{"compound": "Li2PtSn", "space_group": "F-43m", "method": "r2SCAN, for the best-conducting or the mean polarisation", "remark": "above a zero of ε1 at 2.85 eV that is too damped to count", "lowest plasmon energy for the electric field along the most conductive direction or averaged over directions [eV]": 13.41}
{"compound": "Zr2TiBeN", "space_group": "No. 63", "method": "r2SCAN+rVV10, for the best-conducting or the mean polarisation", "lowest plasmon energy for the electric field along the most conductive direction or averaged over directions [eV]": 16.66}
{"compound": "CaPb3Sn", "space_group": "No. 65", "method": "r2SCAN, for the best-conducting or the mean polarisation", "lowest plasmon energy for the electric field along the most conductive direction or averaged over directions [eV]": 12.64}
{"compound": "Pt2Ge", "space_group": "No. 225", "method": "r2SCAN, for the best-conducting or the mean polarisation", "remark": "above a zero of ε1 at 2.93 eV that is too damped to count", "lowest plasmon energy for the electric field along the most conductive direction or averaged over directions [eV]": 21.83}
{"compound": "Sr2Pt2SiP", "space_group": "P-6m2", "system": "wavelength: 633, thickness: 10", "method": "r2SCAN, for the best-conducting or the mean polarisation", "lowest plasmon energy for the electric field along the most conductive direction or averaged over directions [eV]": 13.70}
{"compound": "NaAuIn2", "space_group": "No. 63", "method": "r2SCAN, for the best-conducting or the mean polarisation", "lowest plasmon energy for the electric field along the most conductive direction or averaged over directions [eV]": 10.94}
{"compound": "Mg2CuZn3", "space_group": "No. 194", "method": "r2SCAN, for the best-conducting or the mean polarisation", "lowest plasmon energy for the electric field along the most conductive direction or averaged over directions [eV]": 12.43}
{"compound": "LiMgCdIn", "space_group": "No. 216", "method": "r2SCAN, for the best-conducting or the mean polarisation", "lowest plasmon energy for the electric field along the most conductive direction or averaged over directions [eV]": 10.36}
{"compound": "Ir6GeP2", "space_group": "No. 139", "method": "r2SCAN, for the best-conducting or the mean polarisation", "lowest plasmon energy for the electric field along the most conductive direction or averaged over directions [eV]": 22.58}
{"compound": "Hg4TaCl6", "space_group": "No. 162", "method": "r2SCAN+rVV10, for the best-conducting or the mean polarisation", "lowest plasmon energy for the electric field along the most conductive direction or averaged over directions [eV]": 2.60}
{"compound": "Na2AuIn", "space_group": "F-43m", "method": "r2SCAN, for the best-conducting or the mean polarisation", "lowest plasmon energy for the electric field along the most conductive direction or averaged over directions [eV]": 2.42}
{"compound": "MgPd2Ga", "space_group": "No. 225", "system": "wavelength: 633, thickness: 10", "method": "PBEsol, for the best-conducting or the mean polarisation", "remark": "above a zero of ε1 at 2.60 eV that is too damped to count", "lowest plasmon energy for the electric field along the most conductive direction or averaged over directions [eV]": 14.83}
{"compound": "ThPtSi", "space_group": "No. 109", "method": "r2SCAN, for the best-conducting or the mean polarisation", "lowest plasmon energy for the electric field along the most conductive direction or averaged over directions [eV]": 15.14}
{"compound": "Li2NiGe", "space_group": "F-43m", "system": "wavelength: 633, thickness: 10", "method": "PBEsol, for the best-conducting or the mean polarisation", "lowest plasmon energy for the electric field along the most conductive direction or averaged over directions [eV]": 14.57}
{"compound": "LuPt2Si2", "space_group": "No. 139", "method": "r2SCAN, for the best-conducting or the mean polarisation", "remark": "above a zero of ε1 at 2.92 eV that is too damped to count", "lowest plasmon energy for the electric field along the most conductive direction or averaged over directions [eV]": 17.11}
{"compound": "In3SiTe2", "space_group": "No. 164", "method": "r2SCAN, for the best-conducting or the mean polarisation", "lowest plasmon energy for the electric field along the most conductive direction or averaged over directions [eV]": 14.08}
{"compound": "LiAl2", "space_group": "Fd-3m", "method": "r2SCAN, for the best-conducting or the mean polarisation", "lowest plasmon energy for the electric field along the most conductive direction or averaged over directions [eV]": 13.59}
{"compound": "CaRh2Ge2", "space_group": "I4/mmm", "method": "r2SCAN, for the best-conducting or the mean polarisation", "lowest plasmon energy for the electric field along the most conductive direction or averaged over directions [eV]": 14.58}
{"compound": "Mg2TiNiH4", "space_group": "No. 123", "system": "wavelength: 1064, thickness: 10", "method": "PBEsol, for the best-conducting or the mean polarisation", "lowest plasmon energy for the electric field along the most conductive direction or averaged over directions [eV]": 16.84}
{"compound": "LiCu2Si2", "space_group": "I4/mmm", "system": "wavelength: 800, thickness: 10", "method": "PBEsol, for the best-conducting or the mean polarisation", "remark": "above a zero of ε1 at 2.47 eV that is too damped to count", "lowest plasmon energy for the electric field along the most conductive direction or averaged over directions [eV]": 16.38}
{"compound": "InTe2", "space_group": "P-3m1", "method": "r2SCAN, for the best-conducting or the mean polarisation", "remark": "above a zero of ε1 at 1.43 eV that is too damped to count", "lowest plasmon energy for the electric field along the most conductive direction or averaged over directions [eV]": 15.16}
{"compound": "TaMoPt4", "space_group": "No. 47", "method": "r2SCAN, for the best-conducting or the mean polarisation", "lowest plasmon energy for the electric field along the most conductive direction or averaged over directions [eV]": 12.97}
{"compound": "Li15Cu8Sn6", "space_group": "No. 166", "method": "r2SCAN, for the best-conducting or the mean polarisation", "lowest plasmon energy for the electric field along the most conductive direction or averaged over directions [eV]": 2.60}
{"compound": "CuSb2", "space_group": "No. 205", "system": "wavelength: 633, thickness: 10", "method": "PBEsol, for the best-conducting or the mean polarisation", "lowest plasmon energy for the electric field along the most conductive direction or averaged over directions [eV]": 15.74}